r²SCAN gives Cd4MgSe5 (space group I-4, No. 82) (remark: without LO-TO splitting) a top zone-centre optical mode of 275 cm-1. HISS predicts that Nb2SSe3 (space group P3m1) has a calculated bandgap energy of 0.00 eV. r²SCAN predicts that Hg4SSeTe2 (space group I-42m, No. 121) (under uniaxial strain of -1.2% in the [110] direction) has an average transverse strain of 0.433 %. LAK predicts that ZrHfSe2Te2 (space group P2/m, No. 10) has a mean density of states in a window of roughly ±0.2 eV centred on EF of 0.111 states/eV per atom. PBEsol predicts that Au (under biaxial strain of +3% in the (111) plane) (remark: doubtful) has a strain energy of 12.35 meV/atom. MACE-MPA-0 (machine-learned potential) predicts that Ag8Re (space group I4/mmm, No. 139) (fixed RePt8 cell) (remark: without LO-TO splitting) has a top zone-centre optical mode of 200 cm-1. HSE06 predicts that Sn2Ir2Ba (space group I4/mmm, No. 139) has a lowest Γ-point phonon frequency excluding acoustic modes (imaginary reported as negative) of 83.93 cm-1. PBEsol gives Co2PtNi (space group I4/mmm) (-3% biaxial strain in the (100) plane, other dimensions held) a lowest Γ-point phonon frequency excluding acoustic modes (imaginary reported as negative) of 184.9 cm-1.